Computed values

Crystal & Case & Theory & Remark & Result \\
\hline
amorphous SiO₂ film surface with an areal OH density of 4.1/nm² & reaction [C5H9O2]* + Mo(CO)6 → [C5H9O2]Mo(CO)5* + CO at a full inhibitor layer of pivalic acid (bound by tBuCOOH + OH* → C5H9O2* + H2O; 2.8 per nm²), 1.45 nm² cell & r²SCAN+rVV10 & one patch of a glass that a learned potential made; the slab has a lower form & partial charge of the reacting O atom at the transition state from Bader analysis -1.25 e; partial charge of the reacting Mo atom at the transition state from Bader analysis 1.46 e; partial charge of the reacting C atom at the transition state from Bader analysis 1.16 e \\
bare Mo(110) slab & surface Mo atom (bonded to H and 10 Mo; level with the adsorbate-free surface's top heavy atom; one of 2 alike) beside the adsorbed product of the step NH3 → NH2* + H* (NH3 dissociates at a bond to H), coverage 0.89 per nm² & r²SCAN on r²SCAN+rVV10 geometries & the product may have lower forms & Mo Bader charge (ground state) 0.10 e; Bader charge of Mo with the core hole (hole charge included) -0.35 e; full span of initial-state Mo 3d5/2 XPS shifts within the set of like atoms (highest − lowest) 0.06 eV \\
Ruddlesden-Popper phase Sr₄Ti₃O₁₀ & (001) film clamped to the lattice of SrVO3, space group Cmce, the ideal Ruddlesden-Popper cell's axes a ≤ b, single domain at 0 K and fixed strain & r²SCAN+rVV10 with PBEsol's Born charges and ε∞ & this method missed its lab check & ⟨εs⟩ 71.1; static k value in the film thickness direction 50.3; static dielectric constant along a 81.4; total (electronic + ionic) dielectric constant along b 81.4; static dielectric constant along c 50.3 \\
unsupported 2-cation-layer Hf₀.₅Zr₀.₅O₂ (001) slab cleaved from the monoclinic P21/c phase & Hf and Zr in alternate planes, with 2 H2O taken up on each face per 27 Å² cell & r²SCAN+rVV10 & the same calculation in HSE06 missed its lab check; sensitive to the arrangement of H; the k-mesh can miss a band edge & IP (bulk VBM, higher-vacuum-level side) 6.44 eV; ionization energy (IE) from the bulk VBM to the lower of the two faces' vacuum levels 6.20 eV \\